Computed values

LaCoSb2 (space group P4/nmm), (101) face, 11.9 Å thick film
functional: PBEsol+DMFT
long-time d-shell moment in the paramagnet (maximum over sites): 0.703 Bohr magnetons
largest instantaneous d-shell moment m_inst: 1.495 Bohr magnetons
QP mass enhancement: 1.917

CoPtCu2 (space group I-4m2), (100) face, 5.5 Å thick film
functional: PBEsol+DMFT
long-time d-shell moment in the paramagnet (maximum over sites): 1.828 Bohr magnetons
largest instantaneous d-shell moment m_inst: 1.944 Bohr magnetons

ErTiSi (space group P4/nmm), (001) face, 7.5 Å thick film
functional: PBEsol+DMFT
long-time d-shell moment in the paramagnet (maximum over sites): 0.367 Bohr magnetons
largest instantaneous d-shell moment m_inst: 1.656 Bohr magnetons
QP mass enhancement: 1.356

MnPd5S (space group P4/mmm)
functional: PBEsol+DMFT
long-time d-shell moment in the paramagnet (maximum over sites): 4.310 Bohr magnetons
largest instantaneous d-shell moment m_inst: 4.367 Bohr magnetons

VMoO5 (space group P4/n)
functional: PBEsol+DMFT
long-time d-shell moment in the paramagnet (maximum over sites): 0.946 Bohr magnetons
largest instantaneous d-shell moment m_inst: 1.613 Bohr magnetons

Ni2VPO7 (space group Cm)
functional: PBEsol+DMFT
long-time d-shell moment in the paramagnet (maximum over sites): 1.872 Bohr magnetons
largest instantaneous d-shell moment m_inst: 1.909 Bohr magnetons

rhombohedral LaNiO3
functional: PBEsol+DMFT
long-time d-shell moment in the paramagnet (maximum over sites): 0.532 Bohr magnetons
largest instantaneous d-shell moment m_inst: 1.341 Bohr magnetons

NbW (space group P4/nmm), (001) face, 6.5 Å thick film
functional: PBEsol+DMFT
long-time d-shell moment in the paramagnet (maximum over sites): 0.282 Bohr magnetons
largest instantaneous d-shell moment m_inst: 1.776 Bohr magnetons
QP mass enhancement: 1.143